{"compound": "Zr6Al2GaN3", "space_group": "C2/m, No. 12", "method": "HSEsol", "calculated VBM–CBM gap [eV]": 0.00}
{"compound": "La3In2Ge", "system": "slab cut parallel to the (10-10) plane, approximately 9 Å thick, indexed in the ordered unit cell, with Al on the outermost In sites", "method": "HSE06", "calculated VBM–CBM gap [eV]": 0.00}